DFT results

Calculations on 6H-carborundum [P6<sub>3</sub>mc, #186] with PET-OMat-S (machine-learned potential) yield a mean phonon thermal conductivity κ<sub>ph</sub> at a temperature of 300 K of 315.2 W/m·K, a phonon thermal conductivity κ<sub>ph</sub> in the plane normal to c at 300 K of 348.8 W/m·K, a κ<sub>L</sub> along the c axis at 300 K of 248.1 W/m·K and a mean κ<sub>lat</sub> of the monoisotopic crystal at T = 300 K of 353.7 W/m·K. Experiment gives it a thermal conductivity of 4.9 W/(cm K) (6H, 300 K), a thermal conductivity of 4.9 W/(cm K) (6H, single crystal, in the basal plane, 300 K, n-type, N impurity 1e17 per cm3, longitudinal heat flow) and a thermal conductivity of 273 W/(m K) (6H, single crystal, along c, 300 K, semi-insulating).